Calculated properties

- TiMnCrO6 (P312): MACE-MPA-0 (machine-learned potential) (remark: not the ground state) highest zone-centre vibration of the computed cell 626.8 cm⁻¹, energy of mixing from TiMn2O6 and TiCr2O6 in the P-31m structure -1.709 meV/atom
- TlIn3Ga4C6 (Pm): PET-MAD-S 1.6 (machine-learned potential) highest zone-centre vibration of the computed cell 684.8 cm⁻¹
- FeRuAg2O8 (I-4): MACE-MPA-0 (machine-learned potential) highest zone-centre vibration of the computed cell 753.9 cm⁻¹
- Y3As2PO12 (C222): MACE-MPA-0 (machine-learned potential) highest zone-centre vibration of the computed cell 1039 cm⁻¹
- BaPbSr2Hf2S8 (Amm2): PET-OMat-S (machine-learned potential) highest zone-centre vibration of the computed cell 464.5 cm⁻¹
- Ti4HF7 (P-43m): SevenNet-0 (machine-learned potential) highest zone-centre vibration of the computed cell 964.4 cm⁻¹, energy of mixing from TiH2 and TiF2 in the Fm-3m structure 80.60 meV/atom
- CsKNaUCl6 (F-43m): DFT-PBEsol highest zone-centre vibration of the computed cell 283.4 cm⁻¹, largest spin moment on one atom 2.617 μB
- ScInCr2O8 (P-3m1): SevenNet-l3i5 (machine-learned potential) highest zone-centre vibration of the computed cell 1008 cm⁻¹